Crystal	Space group	Method	Enthalpy of formation [eV per atom]
SbScSe₂Te	Cm	r²SCAN+D3(BJ)	-1.0
ordered Ta₁.₅Nb₀.₅N	P3m1	optPBE-vdW	-0.9
TiAl₂	P6/mmm	TM	-0.3
V₃Mo₂Rh	P4/mmm	GGA-PBEsol	-0.2